{"compound": "Ta2Cu", "space_group": "I4/mcm", "system": "(100) surface plane", "method": "r2SCAN", "E_surf [J/m^2]": 2.75}
{"compound": "La7BiTa8O8N16", "space_group": "Fmm2", "system": "(121) surface plane", "method": "r2SCAN", "E_surf [J/m^2]": 1.46}
{"compound": "BiNi2SbO6", "space_group": "P-1", "system": "(-111) surface", "method": "r2SCAN+U+rVV10", "E_surf [J/m^2]": 1.28}
{"compound": "Sn5Te4Se", "space_group": "R-3m", "system": "(10-17) surface plane", "method": "r2SCAN+rVV10", "E_surf [J/m^2]": 0.37}
{"compound": "V6CrSi", "space_group": "Pm-3", "system": "(312) surface plane", "method": "r2SCAN", "E_surf [J/m^2]": 2.86}
{"compound": "Mg16Ga8AsP7N32", "space_group": "Cm", "system": "(021) surface plane", "method": "r2SCAN", "remark": "may be polar", "E_surf [J/m^2]": 2.25}
{"compound": "MnFeSi2", "space_group": "P21", "system": "(001) surface", "method": "r2SCAN", "E_surf [J/m^2]": 1.89}
{"compound": "YPd2Si2", "space_group": "I4/mmm", "system": "(103) surface", "method": "PBEsol", "E_surf [J/m^2]": 1.47}
{"compound": "Mg3Pd3Au2", "space_group": "Pbam", "system": "(201) surface plane", "method": "r2SCAN", "E_surf [J/m^2]": 1.18}
{"compound": "Zr4Ti3", "space_group": "P63/m", "system": "(12-33) surface", "method": "r2SCAN", "E_surf [J/m^2]": 1.94}
{"compound": "BaCuScTe3", "space_group": "Cmcm", "system": "(130) surface plane", "method": "r2SCAN", "E_surf [J/m^2]": 0.35}
{"compound": "NiCu4Al5", "space_group": "C2/m", "system": "(30-1) surface, no spin", "method": "r2SCAN", "E_surf [J/m^2]": 1.72}
{"compound": "Sc3HfSi8", "space_group": "Pmm2", "system": "(111) surface", "method": "r2SCAN", "E_surf [J/m^2]": 1.43}
{"compound": "KCd4Ga5S12", "space_group": "P1", "system": "(01-1) surface plane", "method": "r2SCAN+rVV10", "E_surf [J/m^2]": 0.58}
{"compound": "C14 Mo2Co3Si", "system": "(10-11) surface plane, NSP calculation", "method": "PBEsol", "E_surf [J/m^2]": 3.20}
{"compound": "Nd3NS3", "space_group": "Pnma", "system": "(001) surface plane", "method": "r2SCAN+rVV10", "E_surf [J/m^2]": 0.68}
{"compound": "ZrFeCo", "space_group": "Imma", "system": "(112) surface plane", "method": "r2SCAN", "E_surf [J/m^2]": 2.39}
{"compound": "W2Ni3Si", "space_group": "P63/mmc", "system": "(20-23) surface", "method": "r2SCAN", "E_surf [J/m^2]": 3.21}
{"compound": "LiPd2Ag3", "space_group": "Cmmm", "system": "(100) surface plane", "method": "r2SCAN", "E_surf [J/m^2]": 1.17}
{"compound": "ErPt2Cu", "space_group": "P4/mmm", "system": "(211) surface", "method": "r2SCAN", "E_surf [J/m^2]": 1.69}
{"compound": "scandium tantalate", "space_group": "C2/m", "system": "(001) surface plane", "method": "r2SCAN", "E_surf [J/m^2]": 0.67}
{"compound": "Fe3Ni12Ge", "space_group": "P4/mmm", "system": "(001) surface plane", "method": "r2SCAN", "E_surf [J/m^2]": 2.08}
{"compound": "CaCuGe2O6", "space_group": "C2/c", "system": "(010) surface", "method": "r2SCAN", "E_surf [J/m^2]": 0.78}
{"compound": "Mn2Ga5", "space_group": "P4/mbm", "system": "(310) surface plane", "method": "r2SCAN", "E_surf [J/m^2]": 0.99}
{"compound": "Sc4V23PdGe24", "space_group": "C2", "system": "(11-1) surface plane", "method": "r2SCAN", "E_surf [J/m^2]": 1.74}
{"compound": "LaZn3As3", "space_group": "Pnma", "system": "(100) surface plane", "method": "r2SCAN+D4", "E_surf [J/m^2]": 0.60}
{"compound": "Ti10O13", "space_group": "C2/m", "system": "(10-1) surface", "method": "PBEsol", "E_surf [J/m^2]": 1.22}
{"compound": "CaAcIn", "space_group": "P63/mmc", "system": "(10-10) surface", "method": "r2SCAN", "E_surf [J/m^2]": 0.84}
{"compound": "Pb8ScIn15O40", "space_group": "Cm", "system": "(021) surface plane", "method": "r2SCAN", "E_surf [J/m^2]": 0.76}
{"compound": "Ti6CN", "space_group": "P-31c", "system": "(11-23) surface plane", "method": "r2SCAN", "E_surf [J/m^2]": 2.34}
{"compound": "ThCo2Ni3", "space_group": "Cmmm", "system": "(041) surface", "method": "r2SCAN", "E_surf [J/m^2]": 2.10}
{"compound": "Cu2VO3(AsO4)", "space_group": "Cc", "system": "(011) surface plane", "method": "r2SCAN+U+rVV10", "E_surf [J/m^2]": 0.74}